DFT results

- BeAg₂SiSe₄ (I4̄, tetragonal), Mn_Ag (site 1 of 2), 25% Mn-doped: PBEsol+U (remark: doubtful: the moment doesn't fit the electron count, so bands are partly filled on this k-mesh) cell spin magnetic moment 4.292 μ_B, largest atomic spin magnetic moment 4.460 μ_B
- Ba₂MnTe₃ (Pnma, orthorhombic), Sb_Te (site 3 of 3), 1 out of 24: r²SCAN (remark: not the ground state) cell spin magnetic moment 39 μ_B, largest atomic spin magnetic moment 4.478 μ_B
- InN, Cr_In, 1 out of 24: r²SCAN (remark: doubtful: the moment doesn't fit the electron count, so bands are partly filled on this k-mesh) cell spin magnetic moment 2 μ_B, largest atomic spin magnetic moment 1.790 μ_B
- NaLi2CrO4 (I-42m), Sr substituting for Na, 1 in 4: TASK cell spin magnetic moment 5 μ_B, largest atomic spin magnetic moment 1.351 μ_B
- Sr2B2S5 (P1), neutral B-on-S antisite (site 3 of 5), 36-atom cell: r2SCAN+D3(BJ) cell spin magnetic moment 1 μ_B, largest atomic spin magnetic moment 0.129 μ_B
- palmierite-type Sr₃V₂O₈, Na_Sr (10-fold site), 1 out of 6: r2SCAN+D3(BJ)-ATM cell spin magnetic moment 1 μ_B, largest atomic spin magnetic moment 0.164 μ_B
- BaMgH₄ (Cmcm, orthorhombic), Bi_Mg, 1 out of 8: mBEEF cell spin magnetic moment 0.999 μ_B, largest atomic spin magnetic moment 0.324 μ_B
- ScInN₂ (C2/c, monoclinic), C_N (next to 3 In and 3 Sc), 1 out of 16: HSEsol (remark: doubtful) cell spin magnetic moment 1 μ_B
- BaH₄O₂Br₂ (C2/c, monoclinic), N_O, 1 out of 16: PBEsol cell spin magnetic moment 1 μ_B
- β-GaS (P6₃/mmc, hexagonal), In_S, 1 out of 16: PBEsol+D3(BJ) (remark: doubtful) cell spin magnetic moment 0.089 μ_B, largest atomic spin magnetic moment 0.015 μ_B
- ZnCrAlS4 (Imma), Pb substituting for Al, 1 in 4: r2SCAN+rVV10 (remark: doubtful: the moment doesn't fit the electron count, so bands are partly filled on this k-mesh) cell spin magnetic moment 11.11 μ_B, largest atomic spin magnetic moment 2.809 μ_B
- InAl₅P₂As₄ (P1, triclinic), Al_As⁰ (site 1 of 4), 24 atoms/cell: MS0 (remark: doubtful: the moment doesn't fit the electron count, so bands are partly filled on this k-mesh) cell spin magnetic moment 1.329 μ_B, largest atomic spin magnetic moment 0.115 μ_B
- NaLaTi₂O₆ (R3, rhombohedral), Ti_La⁰, 40 atoms/cell: rSCAN cell spin magnetic moment 1 μ_B, largest atomic spin magnetic moment 0.614 μ_B
- NaNiSO4F (C2/c), Ca substituting for Na, 1 in 4: PBEsol (remark: not the ground state) cell spin magnetic moment 7 μ_B, largest atomic spin magnetic moment 1.477 μ_B
- BeAl2SiN4 (I-42m), Cd substituting for Al, 1 in 16: PBEsol cell spin magnetic moment 1 μ_B, largest atomic spin magnetic moment 0.115 μ_B
- stannite Cu₂HgSnSe₄, Ta_Sn, 1 out of 4: rMS-RPBEl (remark: doubtful) cell spin magnetic moment 0.479 μ_B, largest atomic spin magnetic moment 0.219 μ_B
- TiRuO₃ (R3̄, rhombohedral), Bᵢ⁰, 40 atoms/cell: r²SCAN cell spin magnetic moment 1 μ_B, largest atomic spin magnetic moment 0.502 μ_B
- CdSnSiO₅ (C2/c, monoclinic), In_Si, 1 out of 4: AM05 cell spin magnetic moment 0.999 μ_B, largest atomic spin magnetic moment 0.211 μ_B
- Hg3STe2 (I-4m2), As substituting for S, 1 in 5: HSE06 (remark: doubtful) cell spin magnetic moment 3 μ_B
- Na₂UTeO₇ (Ama2, orthorhombic), Pb_Na (8-fold site), 1 out of 8: r²SCAN cell spin magnetic moment 1 μ_B, largest atomic spin magnetic moment 0.341 μ_B
- Bi₂Ge₃O₉ (P6₃/m, hexagonal), H_O (next to 1 Ge), 1 out of 18: r2SCAN+D3(BJ) cell spin magnetic moment 1 μ_B, largest atomic spin magnetic moment 0.151 μ_B
- CsK₂Br₃ (P3̄m1, trigonal), Se_Br (next to 6 K), 1 out of 12: vdW-DF-cx cell spin magnetic moment 1 μ_B, largest atomic spin magnetic moment 0.896 μ_B
- SnBi₄S₇ (P3̄m1, trigonal), As_S (site 2 of 4), 1 out of 21: r2SCAN+rVV10 cell spin magnetic moment 1 μ_B, largest atomic spin magnetic moment 0.179 μ_B
- beta-MnB₄O₇, Sn_B (site 1 of 2), 1 out of 16: EV93 cell spin magnetic moment 19 μ_B, largest atomic spin magnetic moment 4.536 μ_B